Computed values

crystal; space group; case; theory; remark; result; experimental value
Tl2CrFeF6; #139; -; r²SCAN; -; "calculated widest gap near the Fermi level 1.052 eV; calculated gap between filled and empty levels 1.052 eV"; -
SnHfSe3; #2; Hf-site Bi (Bi(Hf)), site fraction 1/6; optB88-vdW; doubtful: it includes the strain energy of another functional's geometry; substitution energy 2.7 eV; -
SnS2; #166; Sn-site Pd (Pd(Sn)) (site 2 of 2), site fraction 1/12; rev-vdW-DF2; -; "calculated widest gap near the Fermi level 1.104 eV; calculated gap between filled and empty levels 1.104 eV"; undoped SnS2 (2H): band gap 2.18 eV
kagome metal KV3Sb5; -; neutral Sb monovacancy (v(Sb)) (3-fold site), 27-atom cell, μ_i = μ_i(pure element); PBEsol; -; defect formation energy 1.1 eV; -